α-quartz silica, Si$_{i}$ center, defect charge of +4
functional: r2SCAN
Bader charge of O (mean over 4 atoms 3.8 Å from the defect's centre): -1.65 e
Bader charge of Si (one atom 4.4 Å from the defect's centre): 3.22 e
Bader charge of Si (mean over 2 atoms 4.9 Å from the defect's centre): 3.21 e